crystal & system & functional & remark & Pz(film center)/Pz(bulk) [%] \\
\hline
short-circuited TiN(111)/Al0.67Sc0.33N(0001)/TiN(111) capacitor with a wurtzite film and Ti-terminated electrodes & 8 cation planes thick, ordered alloy with zigzag chains of the minority cation, rock-salt TiN strained to the film, abrupt single-domain model, Ta replacing the metal in the electrode's first plane at the top interface, P pointing away from the top interface & r²SCAN+rVV10 & not checked against measurements; the electrode is strained by up to 5.6%; an electrode reconstructed & 106 \\
orthorhombic (Pca2_1) ZrO2(111) ferroelectric capacitor with Ru(0001) electrodes at zero bias & 6 cation planes thick, hcp Ru strained to fit the film, abrupt single-domain model, polarization counted from cubic fluorite, with 1/2 O removed and 1/2 N added for each outermost cation at its top interface, polarized toward the top interface & r²SCAN+rVV10 & not checked against measurements & 95 \\
wurtzite-phase Al0.67Sc0.33N(0001) layer between two platinum (111) contacts held at the same potential & 8 cation planes thick, ordered alloy with zigzag chains of the rarer cation, fcc Pt strained to fit the film, abrupt single-domain model, with Hf in place of all the outermost cations at its top interface, polarized toward the top interface & r²SCAN+rVV10 & not checked against measurements & 95 \\
a shorted capacitor of tetragonal (P4mm) PbTiO3 (001) on SrO-ended SrRuO3(001) and under Pt(001) & 17 cation planes thick, ending in TiO2, cubic perovskite SrRuO3 and fcc Pt strained to fit the film, abrupt single-domain model, polarized away from the top interface & r²SCAN+rVV10 & not checked against measurements; carriers spilled into the film in r2SCAN+rVV10, so barriers and fields reflect a pinned band edge, not the interface & 80 \\
a shorted capacitor of polar (Pca21) HfO2 (111) between Ni(111) electrodes & 6 cation planes thick, fcc Ni strained to fit the film, abrupt single-domain model, polarization counted from cubic fluorite & r²SCAN+rVV10 & not checked against measurements & 100 \\
(001)-oriented polar orthorhombic Hf0.5Zr0.5O2 (space group Pca2_1) between short-circuited titanium-terminated TiN(111) electrodes & t = 8 cation planes, cation-ordered alloy, rock-salt TiN strained to lattice-match the film, sharp single-domain model, P measured from the cubic fluorite phase, Ru substituted for the electrode metal in its first plane at the top interface, P directed away from the top interface & r²SCAN+rVV10 & not checked against measurements; the film became distorted at an interface & 82 \\